Simulation summary

[revTPSS] pyrite-type GeN2, (001) face, 4.7 Å thick film (remark: doubtful: it includes the strain energy of another functional's geometry): surface energy γ = 1.68 J/m^2
[r2SCAN] double perovskite La2NiRuO6, (010) face, 5.6 Å thick film: surface energy γ = 1.31 J/m^2
[r²SCAN+SOC] YPtPdIn (space group F-43m), (110) surface, 4.7 Å film: surface energy γ = 1.02 J/m^2
[PET-OMat-S (machine-learned potential)] monoclinic Mn-Fe-Ni compound MnFe2Ni3 (space group C2/m, No. 12), (100) face, 11.1 Å thick film: surface energy γ = 2.42 J/m^2
[r²SCAN+D3(BJ)] hexagonal niobium zinc tin carbide (Nb4ZnSnC2) (space group P-6m2, No. 187), (11-20) face, 6.3 Å thick film: surface energy γ = 2.53 J/m^2
[PBEsol] trigonal potassium iridium sulfide (KIrS2) (space group P-3m1, No. 164), (11-20) face, 14.7 Å thick film: surface energy γ = 0.94 J/m^2
[r2SCAN] tetragonal tin sulfide (Sn4S5) (space group I4/m, No. 87), (001) face, 5.5 Å thick film: surface energy γ = 0.16 J/m^2
[vdW-DF3-opt1] tetragonal barium yttrium oxide (Ba3Y2O6) (space group I4/mmm, No. 139), (101) face, 4.3 Å thick film (remark: doubtful: it includes the strain energy of another functional's geometry): surface energy γ = 0.77 J/m^2
[r²SCAN+D3(BJ)-ATM+SOC] monoclinic Nb-Mo-Al compound NbMo2Al8 (space group C2/m, No. 12), (100) face, 4.5 Å thick film (remark: doubtful: it includes the strain energy of another functional's geometry): surface energy γ = 2.38 J/m^2
[PBEsol] trigonal MgZn3SSe3 (space group P3m1, No. 156), (11-20) face, 7.9 Å thick film: surface energy γ = 0.37 J/m^2
[TM] tetragonal Y-Rh-Au compound YRhAu2 (space group I-4m2, No. 119), (100) face, 12.5 Å thick film (remark: doubtful: it includes the strain energy of another functional's geometry): surface energy γ = 1.69 J/m^2
[PBEsol] ScRuPtSn (space group I-4m2), (100) surface, 8.6 Å film: surface energy γ = 1.74 J/m^2
[r²SCAN+SOC] BaRh2Zn (space group R3m), (11-20) surface, 8.7 Å film: surface energy γ = 1.19 J/m^2
[AM05] In4GaP4As (space group Imm2), (010) surface, 6.2 Å film (remark: doubtful: it includes the strain energy of another functional's geometry): surface energy γ = 0.66 J/m^2
[HSE06] LiMgH3 (space group R-3), (11-20) surface, 9.9 Å film: surface energy γ = 0.60 J/m^2
[r2SCAN] YRhPdIn (space group F-43m), (110) surface, 9.4 Å film: surface energy γ = 1.07 J/m^2
[HSEsol] tetragonal Ti-Pd-Ni compound Ti3PdNi2 (space group P4/mmm, No. 123), (101) face, 10.8 Å thick film (remark: doubtful: it includes the strain energy of another functional's geometry): surface energy γ = 2.02 J/m^2
[PBEsol] monoclinic scandium vanadium oxide (Sc2V2O7) (space group C2/m, No. 12), (010) face, 8.9 Å thick film: surface energy γ = 1.29 J/m^2
[HSE06] BaPdZn2 (space group Cmcm), (001) surface, 3.8 Å film (remark: doubtful: it includes the strain energy of another functional's geometry): surface energy γ = 0.64 J/m^2
[optB88-vdW] Mg2PtPd3 (space group Cmmm), (100) surface, 8.0 Å film (remark: doubtful: it includes the strain energy of another functional's geometry): surface energy γ = 1.59 J/m^2
[HSE06] rhombohedral bismuth arsenide (BiAs3) (space group R-3m, No. 166), (0001) face, 3.7 Å thick film (remark: doubtful: it includes the strain energy of another functional's geometry): surface energy γ = 0.10 J/m^2
[PBEsol] hexagonal Sc2NS (space group P63/mmc, No. 194), (11-20) face, 8.3 Å thick film: surface energy γ = 1.73 J/m^2
[LDA] hexagonal zirconium niobium aluminum carbide (ZrNbAlC) (space group P-6m2, No. 187), (11-20) face, 7.9 Å thick film (remark: doubtful: it includes the strain energy of another functional's geometry): surface energy γ = 2.61 J/m^2
[r²SCAN+D4] hexagonal cesium rubidium lanthanum oxide (CsRbLa2O4) (space group P-6m2, No. 187), (11-20) face, 9.3 Å thick film: surface energy γ = 0.80 J/m^2